Simulation summary

r²SCAN+rVV10 predicts that InSc2AlO5 (P3m1) has a heat of formation of -2.99 eV/atom.
r2SCAN meta-GGA gives monoclinic Na2HgSnSSe3 (Cm, #8) a heat of formation of -0.74 eV/atom.